| Compound | Symmetry | Method | Relative energy E_rel (reference: P6̄m2 ordering) [meV per atom] |
|---|---|---|---|
| WSSe | P3m1, trigonal | PBE+D3(BJ) | -2.244 |